Calculated properties

At the r²SCAN+rVV10 level, a freestanding HfO2 membrane with (100) faces and 6 cation layers, derived from the polar oIII polymorph (Pca2_1) (polar along c, 1×2 lateral cell, bare faces, Ta–N co-doping (1 Ta for Hf, 1 N for O) per 51 Å², at the outermost cation layer) (remark: this method missed its lab check; the doped film is only metastable with the dopants in the middle) shows a segregation energy relative to the film midplane, with E_seg < 0 meaning segregation is favourable of -0.753 eV per Ta. According to one-shot HSE06 on r²SCAN+rVV10 orbitals and geometries, a freestanding (001)-oriented monoclinic ZrO2 (P21/c) thin film with a thickness of 6 cation layers (2×1 cell, bare faces, 1 tantalum in place of zirconium and 1 nitrogen in place of oxygen per 54 Å² cell, dopants in the first cation layer from the surface) (remark: the same calculation in r2SCAN+rVV10 missed its lab check) has a segregation energy relative to the film midplane, with E_seg < 0 meaning segregation is favourable of -0.697 eV per Ta. According to r²SCAN+rVV10, a freestanding (001)-oriented monoclinic Hf0.5Zr0.5O2 (P21/c) thin film with a thickness of 6 cation layers (Hf and Zr in alternate planes, 2×1 cell, bare, doped with 1 Ta for Hf and 1 N for O per 53 Å² cell, dopants in the second cation layer at the face with the lower vacuum level before doping) (remark: this method missed its lab check) has a segregation energy relative to the film midplane, with E_seg < 0 meaning segregation is favourable of -0.078 eV per Ta.